chlorine adatom on a clean palladium (111) surface, adsorbate density 0.95 nm^-2 by rev-vdW-DF2 => shortest bond from adsorbate Cl to surface Pd 2.44 Å